Computed values

[r²SCAN] La4Pd12Zn (space group Im-3m, no. 229): L* (CIELAB colour) = 75, a* coordinate in CIELAB color space = -2, b* = 0.00, C* = 2